Simulation summary

HSE06 on r2SCAN geometries run on InGaZnO4 quenched into the amorphous state at 3 K ps⁻¹, In atom (bonded to 6 O at 2.08 to 2.33 Å), quenched structure 3, no defects (remark: such values missed their lab check, which had only other elements; a learned potential made the glass) finished: C_Q(¹¹⁵In) = 161 MHz
LAK on r2SCAN geometries run on amorphous In-Ga-Zn oxide (In:Ga:Zn = 3:1:2), In atom (bonded to 6 O at 2.14 to 2.31 Å), defect-free, quenched sample 1 (remark: such values missed their lab check, which had only other elements; a learned potential made the glass) finished: C_Q(¹¹⁵In) = 140 MHz